First-principles data

| crystal | space group | case | lab value | functional | remark | result |
|---|---|---|---|---|---|---|
| alpha-vanadia | - | +3% biaxial strain in (100), no Poisson relaxation | unstrained V2O5 (Pmmn): static permittivity = 14 | r2SCAN | - | total (electronic + ionic) dielectric constant 17.5 |
| elpasolite Cs2NaInBr6 | - | - | - | r2SCAN | - | highest phonon frequency at q = 0 for the cell used in the calculation 179.0 cm⁻¹ |
| silicon(IV) sulfide | Pna21 | (001) plane strained biaxially by +0.75% | - | HISS | - | calculated E_gap 4.75 eV |
| Zn2SSe | P-4m2 | +0.8% biaxial strain in the (001) plane | - | HSE06 | - | calculated E_g (direct) 2.787 eV |
| Ca2InSbO6 | C2/m | - | - | optPBE-vdW | - | electron effective mass 0.39 m_0 |
| Ni2PtAg3Bi6 | R-3 | - | - | r²SCAN+rVV10 | - | electronic density of states near the Fermi level (within about 0.4 eV) 0.368 states/eV per atom; ΔH_mix relative to PtAgBi2 (P-3m1) and NiAgBi2 (P-3m1) 1.228 meV atom⁻¹ |
| Ge7Si3 | R3m | +2.4% biaxial strain in the (11-20) plane | - | PBEsol | - | calculated E_gap 0.00 eV |
| Zr2NbTe2 | I4/mmm | - | - | vdW-DF2 | without LO-TO splitting | maximum zone-center phonon frequency (no LO-TO splitting) 203 cm⁻¹ |
| RbKCaH4 | I4mm | - | - | OFR2 | - | ΔH_f -0.39 eV per atom |
| SiGe3O8 | P-4 | (001) plane strained biaxially by -1.2% | - | r²SCAN50 | - | calculated E_gap 10.10 eV |
| Fr2Ga2Bi2O | C2/m | - | - | HSE06 | - | calculated E_gap 0.50 eV |
| Ta2Sn2S7Se | P3m1 | -1.5% axial strain in the [11-20] direction | - | rVV10 | without LO-TO splitting | maximum zone-center phonon frequency (no LO-TO splitting) 359 cm⁻¹ |
| TiMoGe | Pmm2 | - | - | PBEsol | - | ΔH_f -0.47 eV per atom |
| RuMoCN | Amm2 | - | - | r2SCAN | - | ΔH_f 0.10 eV per atom |
| LaBrI2 | Cmcm | +3% biaxial strain in the (010) plane | - | B3PW91 | - | calculated E_gap 3.90 eV |
| Ag4CaP2 | R-3m | - | - | PET-OMat-S (machine-learned potential) | - | mean atomic volume 19.1 Å^3/atom |